PBEsol run on Ga2Si2O7 (space group #12), -1.2% uniaxial strain along [001] finished: average electron effective mass = 0.38 m_0
MACE-MPA-0 (machine-learned potential) run on tetragonal zircon BiVO4, -0.8% biaxial strain in the (100) plane finished: strain energy = 1.623 meV/atom, half-trace of the in-plane stress tensor (compression negative) = -2.237 GPa
r2SCAN run on BiO2 (space group #15), +3% biaxial strain in the (001) plane finished: maximum distance from Bi to its first-shell neighbors = 2.315 angstrom, out-of-plane strain ε⊥ for the (001) orientation = -2.842 %
PET-OMat-S (machine-learned potential) run on HfVN2 (space group #59) (remark: not the ground state; without LO-TO splitting) finished: highest optical phonon frequency at Γ = 597 cm-1
PBE0 run on SrTa2O6 (space group C2/m), +1.5% biaxial strain in the (100) plane, other dimensions held finished: calculated band gap Eg = 6.4 eV [experiment: unstrained SrTa2O6 (phase not stated): band gap 4.4 eV (powder)]
MEAM (force field) run on Mn2FeCo (space group #44) finished: G_VRH = 48.17 GPa, Hill Young's modulus EH = 131.8 GPa, polycrystalline Poisson's ratio ν (Hill average) = 0.369, speed of sound (longitudinal, polycrystalline) = 5.394 km s⁻¹, isotropic aggregate VS = 2.460 km s⁻¹, Debye temperature from elastic constants = 363.5 K
PBEsol run on RhCu5Ir3 (space group Imm2) finished: near-Fermi-level density of states (DOS, window half-width ≈ 0.2 eV) = 1.103 states/eV per atom
PBEsol run on LiAg3 (space group #221), on the lattice of PtAg3 finished: incompressibility = 81 GPa
PBEsol run on YNi4B (space group #191), -0.5% biaxial strain in the (0001) plane finished: near-Fermi-level density of states (DOS, window half-width ≈ 0.4 eV) = 0.575 states/eV per atom, strain energy = 0.606 meV/atom, half-trace of the in-plane stress tensor (compression negative) = -1.460 GPa
r2SCAN run on wurtzite BP finished: average electron effective mass = 0.34 m_0 [experiment: BP (zincblende, F-43m): electron mass 0.67 m_e (300 K)]
HISS run on TaIrCo4 (space group F-43m), -1.5% biaxial strain in the (001) plane finished: calculated band gap Eg = 0.0 eV
MACE-MPA-0+D3(BJ) (machine-learned potential) run on Li2SnBr6 (space group #162) finished: cell volume per atom = 27 Å^3/atom